Within MEAM (force field), Ni₃Co (space group R-3m, #166) is found to have a bulk modulus K of 204 GPa. Within PW91, GaIn₃N₄ (space group Amm2, #38) (under 6 GPa) is found to have a calculated E_gap of 0.00 eV. Within PET-OMAD-S (machine-learned potential), GeS (space group R3m, #160) (remark: doubtful: it includes the strain energy of another functional's geometry) is found to have a ΔE relative to the B1 phase of -5.21 meV atom⁻¹. Li18Si3Ge5 (space group P3m1) was studied in DFT (PBEsol) (remark: doubtful: it includes the strain energy of another functional's geometry), where its formation energy from the elements equals -0.32 eV/atom. A sheet of TiSn2S3Se3 (+0.5% uniaxial strain along a shortest lattice vector) was studied in DFT (r2SCAN), where its average nearest-neighbor distance equals 2.532 angstrom, its thickness t measured between outermost atomic centres equals 2.942 angstrom, its shortest S nearest-neighbour distance equals 2.396 angstrom, its distance from sulfur to the furthest atom in its first coordination sphere equals 2.633 angstrom and its resulting in-plane strain in the transverse direction equals -0.154 %. ZrSnO₃ (space group Pm-3m, #221) was studied in PET-OMAD-S (machine-learned potential), where its bulk modulus K equals 164 GPa. SnCa (space group Cmcm, #63) (ε_[001] = +2%, uniaxial) was studied in TPSS, where its density of states within about 0.2 eV of the Fermi energy equals 0.502 states/eV per atom. Within PBE+D3(BJ), SnSiO₄ (space group I4₁md, #109) is found to have a calculated lowest direct band-gap energy E_dir of 1.925 eV. Co₄RuSi₁₀ (space group R-3m, #166) (ε_[0001] = -1.5%, uniaxial) was studied in DFT (PBE), where its density of states within about 0.4 eV of the Fermi energy equals 0.383 states/eV per atom, its total energy per atom referenced to zero strain equals 1.766 meV atom⁻¹ and its uniaxial tensile stress (negative in compression) equals -2.570 GPa. Within PET-OMat-S (machine-learned potential), C₅SnN₈ (space group I-4, #82) (remark: without LO-TO splitting) is found to have a highest-frequency Γ mode without LO–TO splitting of 1494 cm⁻¹. Pb₂CGe (space group Cm, #8) was studied in revPBE+D3(BJ), where its calculated E_gap equals 0.00 eV. Within DFT (PBE), GaAl₂In₃N₆ (space group P31m, #157) is found to have a calculated lowest direct band-gap energy E_dir of 0.821 eV.